First-principles data

Formula & Symmetry & Case & Functional & Remark & Dissociative chemisorption energy of CO with fragments on neighbouring sites at the r²SCAN level [eV] \\
\hline
Mg2Ir5ZnB2 & P4/mbm & (110) surface & DFT (r2SCAN) & on (110), next to Ir & -0.83 \\